Calculated properties

Crystal; Symmetry; System; Functional; Remark; Result
CaAl2Ga2O7; P-1; -; SevenNet-0 (machine-learned potential); -; compression modulus 105 GPa
MgSc2O; R3m, No. 160; -; RPA@PBEsol; doubtful: it includes the strain energy of another functional's geometry; E_form -1.5 eV per atom
Sr2HfZrO6; Cm, No. 8; -; PBEsol; -; volume per atom 15 A^3/atom
Zn2Ga3ScO8; R-3m; -; PBEsol; without LO-TO splitting; highest phonon wavenumber at q = 0 (without LO–TO splitting) 666 cm-1
BaMgPH; P6_3mc, No. 186; -3% biaxial strain in the (0001) plane, other dimensions held; EV93; -; "one-third of the trace of the high-frequency dielectric tensor 6.184; mean long-wavelength refractive index 2.487"
HfZrAsN; R3m, No. 160; -; r2SCAN; -; "electronic density of states near the Fermi level (within about 0.4 eV) 0.114 states/eV per atom; highest zone-center phonon frequency of the computed cell 474.1 cm-1"
GaAl3N2P2; P3m1; -; vdW-DF2; -; "C44 52.39 GPa; Poisson's ratio from the Hill-averaged bulk and shear moduli 0.247; Vickers hardness predicted by an empirical model 8.794 GPa; polycrystalline P-wave velocity 7.552 km/s; transverse elastic wave velocity in the polycrystal 4.376 km/s; Debye temperature Θ_D from the average sound velocity 568.8 K"
RbK3Na4S4; I4mm, No. 107; +5.4% shear strain between [100] and [001]; r2SCAN; -; "lowest zone-center optical phonon frequency (negative if imaginary) 70.99 cm-1; one-third of the trace of the high-frequency dielectric tensor 3.265; mean long-wavelength refractive index 1.807"
LuCuGe; P6_3mc, No. 186; -; PBEsol; without LO-TO splitting; highest phonon wavenumber at q = 0 (without LO–TO splitting) 231 cm-1
MgBiS2Br; C2/m; -; r2SCAN; -; hole effective mass (harmonic mean over directions) 1.442 m_e
ordered InP0.8Sb0.2; Imm2, No. 44; -; MACE-MPA-0 (machine-learned potential); -; volume per atom 28 A^3/atom
Zr2MoRh; P4/mmm, No. 123; -; PBEsol; -; "lowest zone-center optical phonon frequency (negative if imaginary) 103.4 cm-1; phonon contribution to the basal-plane electrical resistivity at 300 K 26.17 micro-ohm cm; ρ_ph(300 K) along c 30.30 micro-ohm cm; electron-phonon mass enhancement parameter λ 0.538; mean free path l_e of conduction electrons at 300 K 4.701 nm"
BaIn5; P6/mmm, No. 191; -; PET-OMat-S (machine-learned potential); -; E_form -0.3 eV per atom
LiZrPtIn; F-43m; -; HLE16; -; electron effective mass 0.81 m_e
CoRh7; Fm-3m, No. 225; -; r2SCAN; not the ground state; lowest zone-center optical phonon frequency (negative if imaginary) 117.7 cm-1
Cs2CaCl2I2; I4/mmm, No. 139; +1.5% uniaxial strain along [100]; PBEsol; without LO-TO splitting; highest phonon wavenumber at q = 0 (without LO–TO splitting) 252 cm-1
RbLiSeO4; F-43m, No. 216; -; LAK; doubtful; hole effective mass (harmonic mean over directions) 2.239 m_e
Pb4SnS4Se; R-3m; +2% biaxial strain in the (0001) plane; r2SCAN; -; volume per atom 27 A^3/atom
CsLuSe2; P63/mmc; on the lattice of CsLuS2; r2SCAN; -; "lowest zone-center optical phonon frequency (negative if imaginary) 38.79 cm-1; one-third of the trace of the high-frequency dielectric tensor 5.579; mean long-wavelength refractive index 2.362; refractive index difference n_e − n_o -0.144"
Rb4RuO4; C2/m, No. 12; -; HSE06; without LO-TO splitting; highest phonon wavenumber at q = 0 (without LO–TO splitting) 717 cm-1
CsTl2NbSe4; I-42m, No. 121; on the lattice of RbTl2NbSe4; r2SCAN; without LO-TO splitting; highest phonon wavenumber at q = 0 (without LO–TO splitting) 315 cm-1
Ba2SrCaTe4; Cmmm, No. 65; -; PBEsol+D3(BJ)-ATM; -; total (electronic + ionic) dielectric constant 14
Ta3In; P4/mmm, No. 123; -1.2% biaxial strain in the (100) plane; HISS+SOC; -; lowest zone-center optical phonon frequency (negative if imaginary) 116.5 cm-1
Hf2N2S; Immm, No. 71; on the lattice of Hf2N2Se; HSE06; -; calculated lowest direct bandgap 3.224 eV
CoCuCrS4; P222, No. 16; -; LDA; doubtful; volume per atom 18 A^3/atom
LiRbHgTe; F-43m; -; HSE06; -; calculated E_gap 1.9 eV
GaB4As4Sb; Imm2; on the lattice of GaB4P4Sb; r2SCAN; -; "mean distance to the closest neighbouring atom 2.072 Å; mean first-shell distance ⟨R⟩ for the As site 2.038 Å"
CaMnCr4Se8; F-43m, No. 216; -; HSE06; without LO-TO splitting; highest phonon wavenumber at q = 0 (without LO–TO splitting) 289 cm-1
Sr2AlBiO6; I4/m, No. 87; -; r2SCAN; -; volume per atom 13 A^3/atom
ZrV2S4Se2; P-3m1, No. 164; -2.25% biaxial strain in the (0001) plane; r2SCAN+rVV10; -; lowest zone-center optical phonon frequency (negative if imaginary) 27.59 cm-1
TiWS2Se2; P-3m1; at 6 GPa; rVV10; -; electronic density of states near the Fermi level (within about 0.2 eV) 0.351 states/eV per atom
InGa5BP7; R3m; -; r2SCAN; -; lowest zone-center optical phonon frequency (negative if imaginary) 43.60 cm-1